DFT results

| compound | space group | system | functional | remark | result |
|---|---|---|---|---|---|
| near-interface regular oxygen atom, a-HfO$_2$ on a-In$_3$GaZn$_2$O$_8$ | - | 0.4 Å into the amorphous HfO2 from interface 1, total charge +1, reaction: O-H → H on another O, sought towards the channel's middle | HSE06 + transition-state theory with a kT/h prefactor | one path at one site in one model; not checked against measurements | zero-point-corrected log10 of the reverse reaction rate in s⁻¹ at 125 °C 9.2; zero-point-corrected log10 of the reverse reaction rate in s⁻¹ at 400 °C 11.0 |
| oxygen vacancy occupied by one hydrogen atom in low-density amorphous InGaZnO$_4$ (ρ = 5.53 g/cm³) | - | mean over sites, Fermi level at the conduction band minimum, against ½O2 and ½H2 | DFT-r2SCAN | a learned potential made the glass; not checked against measurements | formation energy at charge +1 3.00 eV |
| interstitial F atom in the subsurface layers of the Al/Ir-terminated IrAl(110) slab | - | 2.0 F atoms/nm², most stable site 2.15 to 4.3 Å deep | r2SCAN+rVV10 on rescaled rev-vdW-DF2 geometries | the same calculation in rev-vdW-DF2 missed its lab check on pure metals; reference state: has an imaginary mode, so a lower structure may lie near | energy relative to adsorbed F 5.59 eV |
| the reaction RuCl2* → RuCl* + Cl* on Al-terminated RuAl(100) | - | - | r2SCAN+rVV10//rev-vdW-DF2 | the same calculation in rev-vdW-DF2 missed its lab check | transition-state energy relative to the adsorbed reactant 0.48 eV |
| Na adatom on a freestanding 1T-phase SnS$_2$ monolayer | - | - | dielectric-dependent range-separated hybrid r2SCAN | a shallow level, mostly set by the cell's size; depends on the cell's size; such values missed their lab check | (+/0) defect level above the top of the valence band 2.70 eV; (+/0) defect level below the bottom of the conduction band 0.88 eV; (+1/0) transition level referenced to vacuum -5.33 eV |
| reaction Mo(CH2CHCH2)Cp(CO)2(g) + 3 chd(g) → Mo(s) + 3 C6H6(g) + 8/3 CH3CHCH2(g) + 2 CO(g) | - | chd: 1,3-cyclohexadiene | optB88-vdW//rev-vdW-DF2 | this method missed its lab check, putting depositions too far uphill | electronic energy of reaction -0.16 eV; ΔG at 200 °C with each gas at 1 bar -3.14 eV; ΔG at 300 °C with each gas at 1 bar -3.72 eV; ΔG at 400 °C with each gas at 1 bar -4.29 eV |
| 4H-SiC | - | indium substituting for carbon, 4H polytype, hexagonal (h) C site, charge +2, 3 unpaired electrons, no free-carrier scattering, averaged over directions | HSE06 (partly with r2SCAN force constants) + T-matrix and Boltzmann transport | the same calculation in r2SCAN missed its lab check on dopants that give free carriers; the defect's scattering is probably a little low; leaves out scattering by the defect's spin or reorientation; rough, as it's largely extrapolated to long waves; from a small supercell, whose images affect the defect strongly | 300 K lattice thermal conductivity at a defect density of 1E21 cm-3 42.3 W/mK |
| InF$_3$ bulk | R-3c | etch reaction InF3(s) + 3 H2(g) → InH3(g) + 3 HF(g) | r2SCAN+rVV10 | - | overall reaction energy per atom removed 4.99 eV |
| the gas-phase dissociation PBr3 → PBr2 + Br | - | - | CCSD(T)//ωB97X-D3(BJ) | not checked against measurements | BDE(0 K) 2.51 eV |
| O$_3$ on anatase TiO$_2$(101) with a fluorinated surface of 5.2 terminal F and 5.2 bridging F per nm² | - | coverage 0.86 per nm², intact | RPBE-D3//r2SCAN+rVV10 | not checked against measurements | adsorption energy, defined as E(adsorbate/surface) − E(surface) − E(free adsorbate) -0.12 eV |
| Ge-Ge bond oxidation by aqueous H$_2$O$_2$ in wet etching of germanium (modeled as a Ge(GeH$_3$)$_2$(OH)-GeH$_3$ cluster) | - | 3 further explicit waters, etchant at 1 mol/L, one-step oxidation | ωB97M-V/SMD//B3LYP-D4 | this method missed its lab check; B3LYP-D4 and ωB97M-V disagree, so the saddle may be misplaced; probably too high, as this functional overestimates saddles with a long O-O bond; ωB97M-V's barriers for Ge and SiGe are far above those from measured etch rates | gas-phase electronic contribution to ΔG‡ at 25 °C 37.3 kJ mol⁻¹; continuum solvation contribution to the Gibbs energy of activation at 25 °C 67.3 kJ mol⁻¹; zero-point correction to the Gibbs free energy barrier at 25 °C 0.3 kJ mol⁻¹; ΔH‡_thermal (25 °C, excl. ZPE) -0.6 kJ mol⁻¹; entropic component of the activation free energy (−TΔS, 25 °C) 55.9 kJ mol⁻¹ |
| C | Fd-3m | Cu on C's site, charge 0, spin 3/2, about Td symmetry, nucleus: C with 4 C at 1.53 to 1.54 Å, 5.05 Å from the atom with the most spin, mean of 12 alike | PBEsol on HSE06 geometries | - | ¹³C Fermi contact term a 1.44 MHz; ¹³C anisotropic hyperfine parameter b (A∥ = a + 2b) 0.45 MHz; spin density integrated over the atom's Voronoi cell 0.007 electrons |
| a-In–Ga–Zn–O with cation ratio In:Ga:Zn = 2:1:1 | - | O atom (of a hydroxyl; neighbours Ga at 1.84 Å (which has 4 O), In at 2.12 Å (5 O); H at 1.018 Å; 1.02 Å from the defect) at interstitial H (charge -1; as a hydroxyl; nearest metals Ga at 2.4 Å, Zn at 2.5 Å, In at 2.6 Å, Zn at 2.7 Å and Ga at 3.1 Å) | LAK ΔSCF on r2SCAN geometries | a learned potential made the glass; metals trap two of the electrons, and in HSE06 such forms are almost never as stable as charge +1; includes a lasting rearrangement of the glass; without the cell's charged background, about 0.2 eV higher per unit of positive charge | XPS chemical shift ΔE$_b$ of the O 1s level relative to its mean in the defect-free film 1.21 eV |
| reaction Ir(acac)(CO)* → Ir(CO)* + acac* on Si-terminated IrSi(011) (axes b < a < c) | - | acac: acetylacetonate | harmonic transition-state theory on RPBE//rev-vdW-DF2 | the barrier may be far too high, as the path may not begin at the reactant's lowest pose | log10(k$_1$/s⁻¹), forward step, T = 200 °C 2.5; log10(k$_1$/s⁻¹), forward step, T = 300 °C 4.6; log10(k$_1$/s⁻¹), forward step, T = 400 °C 6.1; log10 of the reverse rate constant in s⁻¹ at 300 °C, per site at unit coverages 6.3 |
| aqueous reaction of water with the SiGe model cluster Ge(SiH$_3$)F$_2$-SiH$_3$ that breaks the Ge–Si bond | - | 3 further explicit waters, in pure water, direct path with no adduct | r2SCAN-D4/SMD//B3LYP-D4 | this method missed its lab check; the change with temperature is unreliable; ωB97M-V's barriers for Ge and SiGe are far above those from measured etch rates | log10 of the reaction rate per bond in 1/s from the Eyring equation for pure water at 80 °C -10.6; log10 of the reaction rate per bond in 1/s from the Eyring equation for pure water at 160 °C -7.7 |
| gaseous WH5 | - | name: tungsten pentahydride | PBE0-D3(BJ)//ωB97X-D3(BJ) | not checked against measurements | ionisation energy (vertical) 8.76 eV; ionization energy (adiabatic, cation rearranged) 8.49 eV; EA (vertical) 0.94 eV; adiabatic electron affinity E$_{ea}$ 1.33 eV; negative-ion vertical detachment energy 2.67 eV |
| gas-phase negative ion formation via e⁻ + WO$_2$S → WOS + O⁻ | - | - | CCSD(T)//ωB97X-D3(BJ) | not checked against measurements; a ground state's spin is unsure | thermodynamic energy threshold E$_{thr}$ at 0 K 5.03 eV |
| gas-phase reaction MnCp2 + HF → MnCpF + CpH | - | - | transition-state theory on ωB97M(2)//PBE0-D3(BJ) | not checked against measurements; a ground state's spin is unsure; the reactants first form a complex; the barrier from the reactants' complex may be much higher | log10(k′/s⁻¹), with k′ the pseudo-first-order rate constant at 100 Pa co-reactant and 200 °C 1.7; log10(k′/s⁻¹), with k′ the pseudo-first-order rate constant at 100 Pa co-reactant and 300 °C 1.8; log10(k′/s⁻¹), with k′ the pseudo-first-order rate constant at 100 Pa co-reactant and 400 °C 1.9 |
| Ge(100)-(2×1), with one OH and one H on each dimer, and every OH on the same side of the row | - | reaction O-H* + WF6 → O-WF5* + HF (first ligand exchange), 1.28 nm² cell | transition-state theory on RPBE//r2SCAN+rVV10 | r2SCAN+rVV10 missed its lab check on barriers | log10(rate/s⁻¹) per free site from the gas at 1 Torr, 100 °C -13.4; log10(rate/s⁻¹) per free site from the gas at 1 Torr, 200 °C -10.4; log10(rate/s⁻¹) per free site from the gas at 1 Torr, 300 °C -8.5; log10(rate/s⁻¹) per free site from the gas at 1 Torr, 400 °C -7.1 |
| oxygen vacancy in 5:1:6 amorphous In-Ga-Zn oxide (In:Ga:Zn cation ratio) | - | 162-atom sample no. 3 | HISS | a learned potential made the glass; not checked against measurements; the highest saddle's energy is only estimated; corrected for the glass's own relaxation | percolation threshold energy for long-range hopping above the most stable site, charge state +2 1.49 eV |
| α-cristobalite SiO2(101) with 4.9 single silanols per nm² | - | C atom (in a molecule with no bond to the surface; bonded to 2 H, N and C; one of 2 alike) of intact adsorbed SiMe3(NEt2), coverage 0.61 per nm² | r2SCAN ΔSCF on r2SCAN+rVV10 geometries | its lab check passed, but had no case like this | carbon 1s ionisation energy referred to the adsorbate-free surface's vacuum level after calibration against a single measured line 291.08 eV |
| adsorbate-free Rh(111) | - | O atom (bonded to C, and to Rh of the surface) of intact adsorbed EtCOOH, coverage 1.01 per nm² | PBEsol ΔSCF on r2SCAN+rVV10 geometries | its lab check passed, but had no case like this | O 1s binding energy (referenced to the Fermi level, calibrated to one measured line) 532.13 eV |
| aqueous-phase ligand exchange [Mn(H$_2$O)$_6$]²⁺ + CH$_2$N$_5$⁻ → [Mn(CH$_2$N$_5$)(H$_2$O)$_5$]⁺ + H$_2$O | - | ligand, in any protonation state: 5-aminotetrazolate | PBE0-D3(BJ)/SMD//B3LYP-D4 with 12 explicit outer waters | the same calculation in ωB97M-V/SMD missed its lab check; the method's mean absolute error on like measurements is 2.2 log units | log K for binding at 25 °C 3.1 |
| interstitial hydrogen in amorphous indium zinc oxide (In:Zn = 1:2) | - | mean over samples | HISS + transition-state theory with r2SCAN prefactors | a learned potential made the glass; the activation energy is too high, to judge by measurements | log10 D$_{eff}$ [cm²/s] (T = 100 °C, E$_F$ = CBM, trapping at q = -1) -18.7; log10 D$_{eff}$ [cm²/s] (T = 200 °C, E$_F$ = CBM, trapping at q = -1) -14.9; log10 D$_{eff}$ [cm²/s] (T = 300 °C, E$_F$ = CBM, trapping at q = -1) -12.5; log10 D$_{eff}$ [cm²/s] (T = 400 °C, E$_F$ = CBM, trapping at q = -1) -10.7 |
| the gas-phase dissociation FeI2(CO)2⁻ → FeI(CO)2⁻ + I | - | - | ωB97M-V//ωB97X-D3(BJ) | not checked against measurements; spin-contaminated | ΔE of dissociation at 0 K 2.94 eV |
| a C dangling bond (backed by three Si, a C adatom over a second-layer C) with N in place of the C near the interface of SiO2 on the polar faces of 4H-SiC | - | 0.4 Å into the amorphous SiO2 from interface 1, the Si face, (0001), of 4H-SiC against SiO2 | DFT-HSE06 | one site in one model | net spin magnetic moment in charge state -2 0.00 Bohr magnetons; nearest-neighbor distance of the N atom, to Si, charge state -2 1.788 Å; net atomic charge on the N atom from IAO population analysis, charge state -2 -1.05 e |
| AlMe2Cl adsorbed on bare NiO(100) | - | coverage 0.73 per nm², intact | r2SCAN+rVV10 | not checked against measurements; no Hubbard U; counts from the monomer, though the vapour can be largely dimers | adsorption energy, defined as E(adsorbate/surface) − E(surface) − E(free adsorbate) -2.59 eV |
| a-In–Ga–Zn–O with cation ratio In:Ga:Zn = 1:1:2 | - | Zn atom (neighbours O at 1.93, 1.96, 2.00 and 2.02 Å; nearest metal Zn at 2.92 Å; 3.73 Å from the defect) at interstitial H (charge +1; as a hydroxyl; nearest metals Zn at 2.2 Å, Zn at 2.4 Å, Zn at 2.5 Å, Ga at 2.5 Å and In at 2.7 Å) | DFT-r2SCAN | not checked against measurements; a learned potential made the glass; without the cell's charged background, about 0.2 eV higher per unit of positive charge; with the core hole its sign may differ | Zn 1s BE shift (initial state only) vs. mean Zn BE of the defect-free film 0.54 eV; change in the atom's initial-state Zn 1s binding energy on introducing the defect 0.56 eV |
| CH$_2$NH$_2$_ads → CH$_2$NH_ads + H_ads on aluminum-terminated theta-phase CuAl$_2$(001) | - | - | optB88-vdW//rev-vdW-DF2 | not checked against measurements | Δ$_r$E for separately adsorbed species -0.61 eV |
| 180°-twisted HfSe$_2$ bilayer shifted halfway from AbC AcB to AbC BaC stacking | - | under a vertical pressure of 8 GPa, sites lettered from the bottom, anions in capitals | rev-vdW-DF2 | not checked against measurements; sensitive to the choice of valence shells | relative energy (enthalpy) vs. AbC AcB stacking 60.49 meV per unit cell; perpendicular distance between facing atomic planes of neighbouring layers 2.648 Å |
| an isolated pair of neutral N and Ga atoms | - | lowest electronic state found, relative to the separate atoms | scalar-relativistic MP2 | not checked against measurements | potential energy of interaction with the atoms 0.9 Å apart 49.01 eV; potential energy of interaction with the atoms 1 Å apart 29.01 eV; potential energy of interaction with the atoms 1.1 Å apart 16.26 eV; potential energy of interaction with the atoms 1.2 Å apart 8.274 eV; potential energy of interaction with the atoms 1.3 Å apart 3.488 eV; potential energy of interaction with the atoms 1.4 Å apart 1.882 eV |
| bare W(110) | - | reaction Ta(NMe2)5 → Ta(NMe2)4* + NMe2* (Ta(NMe2)5 = pentakis(dimethylamido)tantalum), 1.13 nm² cell | RPBE//r2SCAN+rVV10 | r2SCAN+rVV10 missed its lab check on barriers | transition-state level, with the zero of energy at the separated reactants 1.65 eV |